Simulation summary

anti-ThCr2Si2-type La2BiO2, Mg_Bi center, 20% Mg doping by HSE06 → electronic density of states near the Fermi level (within about 0.4 eV) 0.184 states/eV per atom
Au3 Ni4 in #139, (100) surface plane, 6.9 Å thick layer by HSE06 (remark: doubtful) → work function φ 4.6 eV
CuAl2-type Ta2Ni, Mg_Ta center, on 1 of 16 sublattice sites by optPBE-vdW (remark: doubtful: it includes the strain energy of another functional's geometry) → substitutional energy 1.0 eV
delta-AuSn in P63/mmc, Fe substituting for Au, 1 in 16 by LDA (remark: doubtful: it includes the strain energy of another functional's geometry) → substitutional energy 1.1 eV
C1 Hf1 N3 Ti3 in #38 by HSE06 → E_f -1.6 eV/atom
ScAgSe2 in R3m, neutral Se interstitial, 28-atom cell by DSH → theoretical widest DOS gap near the Fermi level E_F 2.081 eV, theoretical occupied-unoccupied gap 2.081 eV
CaRuFeSi2 in I-4m2, neutral Si vacancy, 25-atom cell by GGA-PBEsol → spin polarization near E_F -16.53 %, M_tot per cell 2.914 μB, largest local magnetic moment (spin contribution) 1.669 μB
Al2 Cu2 Ir1 Pd1 Ti2 in #115, Au_Pd center, on 1 of 4 sublattice sites by SG4 (remark: doubtful: it includes the strain energy of another functional's geometry) → substitutional energy 0.5 eV
Co3 Cu1 in #166 by GGA-PBEsol → E_f 0.1 eV/atom
Al3 As2 Ga3 P4 in #6 by r²SCAN → theoretical widest DOS gap near the Fermi level E_F 1.754 eV, theoretical occupied-unoccupied gap 1.754 eV
Heusler MnCo2Sn, Pb_Sn center, on 1 of 8 sublattice sites by BEEF-vdW → electronic density of states near the Fermi level (within about 0.4 eV) 0.468 states/eV per atom, spin polarization near E_F 39.43 %, M_tot per cell 40.41 μB, largest local magnetic moment (spin contribution) 3.234 μB
Cd4 Hg2 Se3 Te3 in #156, Au_Hg center (next to 1 Se and 3 Te), on 1 of 6 sublattice sites by PET-OMat-S (machine-learned potential) → substitutional energy 0.4 eV
F4 Ni1 Sr1, (010) thin film, ca. 7 Å thick, in the ordered crystal's own setting, outermost F sites occupied by Br by GGA-PBEsol → electron affinity (EA) 5.8 eV
ScPdGa, (001) film, about 8 Å thick, with In for the outermost Ga by r²SCAN → work function φ 4.4 eV
Ba1 Ca1 Sn1 in #62 by HSE06 → theoretical direct band gap 0.676 eV
NpOI in P4/nmm, Te substituting for I, 1 in 8 by LDA+U (remark: doubtful) → electronic density of states near the Fermi level (within about 0.4 eV) 0.390 states/eV per atom, spin polarization near E_F 94.61 %
As5 Sc4 Ti1 in #87 by HSE06 → electronic density of states near the Fermi level (within about 0.4 eV) 0.264 states/eV per atom
Ca1 Si3 in #139, Bi_Si center (site 2 of 2), on 1 of 48 sublattice sites by PET-OMat-S (machine-learned potential) → substitutional energy 0.9 eV
Cu2 Li2 S4 Ti1 in #121 by r²SCAN+rVV10 → average electron effective mass 1.78 m_0
Al1 Ca3 Na3 P4 in #186, Si_P center (4-fold site), on 1 of 16 sublattice sites by LDA (remark: doubtful: it includes the strain energy of another functional's geometry) → substitutional energy 2.5 eV
Au1 Sb1 in #166, (11-20) surface plane, 6.1 Å thick layer by HSE06 (remark: doubtful: it includes the strain energy of another functional's geometry) → surface energy σ 0.7 J/m²
GaGeSe in R-3m, sheet, 1 layer by rVV10 → electron affinity (EA) 4.9 eV
Nb5 Te4 in #87, Ir_Nb center (7-fold site), on 1 of 15 sublattice sites by rev-vdW-DF2 (remark: doubtful: it includes the strain energy of another functional's geometry) → substitutional energy 0.9 eV
Cu1 In3 La3 Rh2 in #189, (10-10) surface plane, 13.0 Å thick layer by GGA-PBEsol (remark: doubtful) → electronic density of states near the Fermi level (within about 0.2 eV) 0.591 states/eV per atom
Br6 Se1 Tl2 in #87, (101) surface plane, 17.7 Å thick layer by r²SCAN → ionisation energy 6.8 eV
Al1 Li1 P2 S6, Te_P center in a sheet, on 1 of 8 sublattice sites by SevenNet-l3i5+D3(BJ) (machine-learned potential) → substitutional energy 2.3 eV
ζ′-Au5Sn, Ir_Au center (next to 10 Au and 2 Sn), on 1 of 20 sublattice sites by optB86b-vdW (remark: doubtful) → electronic density of states near the Fermi level (within about 0.4 eV) 0.355 states/eV per atom
Se (selenium) in #221, I_Se center, on 1 of 32 sublattice sites by HISS → electronic density of states near the Fermi level (within about 0.4 eV) 0.423 states/eV per atom
As2Se3 (arsenic triselenide) in #12, Ti_As center (3-fold site), on 1 of 12 sublattice sites by PBEsol+U+SOC (remark: doubtful: the moment doesn't fit the electron count, so bands are partly filled on this k-mesh) → M_tot per cell 0.502 μB, largest local magnetic moment (spin contribution) 0.377 μB, maximum absolute local orbital moment 0.013 μB
Ir1 Nb1 in #51, (100) surface plane, 20.5 Å thick layer by r²SCAN+SOC → work function φ 4.3 eV
ordered Zr2.5Ti2.5Ge3 in #38 by r²SCAN → electronic density of states near the Fermi level (within about 0.4 eV) 0.585 states/eV per atom
Ca1 Rh1 Zn1 in #62, (010) surface plane, 8.7 Å thick layer by r²SCAN+SOC (remark: doubtful: it includes the strain energy of another functional's geometry) → surface energy σ 1.1 J/m²